Simulation summary

Sc5In2 (R-3m) was studied in r2SCAN meta-GGA, where its reflectance (450 nm) equals 47 %, its reflectance (550 nm) equals 53 %, its reflectance (633 nm) equals 54 % and its reflectance (650 nm) equals 53 %. HoNiP (P63/mmc) was studied in r2SCAN meta-GGA, where its resistivity times mean free path along worst axis equals 18.4 ×10⁻¹⁶ Ω m².